[r2SCAN+rVV10] a free-standing (-111) film of 6 cation layers cut from monoclinic (P21/c) Hf0.5Zr0.5O2, Hf and Zr in alternate planes, bare, doped with 1 La for Hf and 1 F for O per 44 Å² cell, dopants in the second cation layer (remark: not checked against measurements): solution energy (taking up hexagonal La2O3 and HF and giving off monoclinic HfO2 and H2O) = 0.049 eV per La, change on doping in the vacuum-level step (face near the dopants minus far face) = 0.48 eV